When an isolated sheet of In₂STe is calculated with PBEsol, the ΔE_mix vs. isostructural 2D InS and 2D InTe is 5.383 meV atom⁻¹.